Computed values

| compound | symmetry | system | method | remark | result |
|---|---|---|---|---|---|
| Ag2Co2AlGaO6 | Pmm2 | ferromagnetic configuration | DFT-PBE | - | DOS within ~0.4 eV of EF 0.348 states/eV per atom; DOS spin polarization near EF -89.80 %; max. atomic spin moment ms 2.381 μB |
| HfRu3AlN3 | P-6m2 | - | DFT-PBE | - | DOS within ~0.4 eV of EF 0.466 states/eV per atom |
| Nb2TiTaO8 | Cm | - | DFT (r2SCAN) | - | DOS within ~0.4 eV of EF 0.171 states/eV per atom |
| WS3 | P6/mmm | at 1 gigapascals | DFT-PBEsol | - | DOS within ~0.4 eV of EF 0.520 states/eV per atom |
| Ti3Mo3Al2C4 | P-3m1 | - | DFT (r2SCAN) | doubtful: the average over energy may be far from the value at the Fermi level itself, and can even change the other way | DOS within ~0.4 eV of EF 0.427 states/eV per atom |
| CrFeGa2 | P4/mmm | +0.8% uniaxial strain parallel to [110] | DFT-PBE | - | DOS within ~0.4 eV of EF 0.736 states/eV per atom; max. atomic spin moment ms 2.737 μB; ΔE vs. the undeformed cell 0.392 meV/atom; uniaxial stress σ (positive in tension) 1.413 GPa |
| ScRh6AsP3 | P-6 | - | SCAN | - | DOS within ~0.4 eV of EF 0.443 states/eV per atom |
| TaWTi2N4 | P3m1 | +2.4% uniaxial strain parallel to [0001] | vdW-DF-cx | - | DOS within ~0.4 eV of EF 0.400 states/eV per atom |
| WMo2VSe8 | P-6m2 | - | PBE+D3(BJ) | - | DOS within ~0.4 eV of EF 0.172 states/eV per atom; DOS spin polarization near EF -21.61 %; max. atomic spin moment ms 0.792 μB |
| MnFePtNi | Pmmm | - | DFT (LDA) | - | DOS within ~0.4 eV of EF 1.122 states/eV per atom; max. atomic spin moment ms 2.682 μB |
| TaMn2 | P63/mmc | -0.8% (0001) biaxial strain | DFT-PBEsol | - | DOS within ~0.4 eV of EF 1.394 states/eV per atom; ΔE vs. the undeformed cell 2.381 meV/atom; mean in-plane stress (negative in compression) -3.628 GPa |
| YMn3Hf3Ge6 | P6mm | - | DFT-PBEsol | - | DOS within ~0.4 eV of EF 0.636 states/eV per atom; DOS spin polarization near EF -0.54 %; max. atomic spin moment ms 1.993 μB |
| InAg3O2 | Pmma | - | PBEsol+U | - | DOS within ~0.4 eV of EF 0.186 states/eV per atom |
| Ru2CoNiSi8 | C2/m | +2% (001) biaxial strain | DFT (r2SCAN) | - | DOS within ~0.4 eV of EF 0.194 states/eV per atom; ΔE vs. the undeformed cell 9.256 meV/atom; mean in-plane stress (negative in compression) 5.510 GPa |
| Co4NiSi10 | C2/m | - | optB88-vdW | - | DOS within ~0.4 eV of EF 0.302 states/eV per atom |
| Si4GeC2Sn | Pm | Pm ordered phase, 71% dissimilar pairs | DFT (r2SCAN) | - | DOS within ~0.4 eV of EF 0.183 states/eV per atom |
| Nb4Cr4CN3 | Amm2 | - | rSCAN | - | DOS within ~0.4 eV of EF 0.395 states/eV per atom |
| VTaSe4 | P-6m2 | spins alternating (10-10) planes | vdW-DF-cx | doubtful | DOS within ~0.4 eV of EF 0.732 states/eV per atom |
| NbGeO4 | Pc | in the NbZrO4 lattice | DFT-PBE | - | DOS within ~0.4 eV of EF 0.275 states/eV per atom |
| MoMnCdAl9 | P-6m2 | - | DFT (r2SCAN) | - | DOS within ~0.4 eV of EF 0.431 states/eV per atom; DOS spin polarization near EF -12.18 %; max. atomic spin moment ms 2.666 μB |
| KYCu10 | P6/mmm | - | DFT-PBEsol | - | DOS within ~0.4 eV of EF 0.409 states/eV per atom |
| Pt2HgTe3 | P-3m1 | -1% biaxial strain in the (0001) plane | DFT-PBEsol | - | DOS within ~0.4 eV of EF 0.250 states/eV per atom; ΔE vs. the undeformed cell 1.726 meV/atom; mean in-plane stress (negative in compression) -1.065 GPa |
| Hf3CN2 | C2/m | - | DFT (r2SCAN) | - | DOS within ~0.4 eV of EF 0.243 states/eV per atom |
| VPt3Se8 | P-3m1 | -2% uniaxial strain parallel to [1-100] | optB86b-vdW | - | DOS within ~0.4 eV of EF 0.390 states/eV per atom; DOS spin polarization near EF 40.99 %; max. atomic spin moment ms 1.587 μB |